First-principles data

Q: What does rev-vdW-DF2 give for the elementary step Al(N(CH3)2)2* + RhCl3* → Al(N(CH3)2)2Cl* + RhCl2* on RhAl(110) with mixed Al/Rh termination (remark: this method puts whole depositions too far uphill)?
A: The reaction energy (each species adsorbed separately) is -1.11 eV.

Task: estimate the r²SCAN+rVV10 result for Sr-substituted polar orthorhombic ZrO2 with Sr on 3.12% of cation sites and 1.56% of the O sites vacant to compensate it ((001) film, 0% biaxial strain, one Zr31SrO63 SQS).
Answer: effective coordination number of Sr 6.3, mean bond length of Sr 2.444 Å, effective coordination number of Zr 6.6, mean bond length of Zr 2.143 Å, effective coordination number of O 3.3 and mean bond length of O 2.144 Å

Task: estimate the HISS result for Ga_In in bixbyite indium oxide in Ia-3 (at the In site with 6 O neighbors (average distance 2.18 Å), spin moment 1 μB in the +1 charge state and 0 μB in the 0 charge state) (remark: from an extrapolated curve; such barriers missed their lab check, and real ones can be far lower).
Answer: Marcus capture barrier (electron capture at charge +1) 0.42 eV

Q: What does RPBE give for a Ga dangling bond (backed by three N) near the interface of Si3N4 on the polar faces of GaN (0.6 Å into the GaN from interface 1, the Ga face, (0001), of GaN against Si3N4, total charge 0, reaction: among the atoms of Ga-H + HF, a step that breaks Ga-H, Ga-F, Si-F and N-H and forms Ga-F and H-H) (remark: one path at one site in one model; a more direct path may be much lower; not checked against measurements)?
A: The energy of the transition state relative to the neutral passivated site alone and HF in the gas is 1.52 eV.